[HSE06@PBE] α-LiAlO2 (11-20) surface in R-3m, slab thickness = 7.1 Å: electron affinity = 2.11 eV
[r²SCAN] vacancy-ordered double perovskite Cs2TeCl6 (111) surface, slab thickness = 18.7 Å: electron affinity = 3.27 eV
[LAK] rhombohedral SnSb2Se2Te2 in R3m, atomically thin sheet, 1L: hole mass (harmonic mean over directions) = 0.257 m_e
[PBE+D3] rhombohedral Hg2AsI (11-20) surface in R3m, slab thickness = 4.5 Å: electron affinity = 3.36 eV
[GGA-PBEsol] LaZn3O4 in P-43m: formation energy = -1.75 eV per atom
[r²SCAN] W3MoSi8 in P2/m, neutral Si vacancy (site 1 of 4), 24-atom cell, from the pure elements: formation energy = 2.87 eV
[PET-OMat-S+D3(BJ) (machine-learned potential)] trigonal Cd3HgS3Se in P3m1: formation energy = -0.53 eV per atom
[SCAN] cubic Si5C3 in P-43m: formation energy = 0.13 eV per atom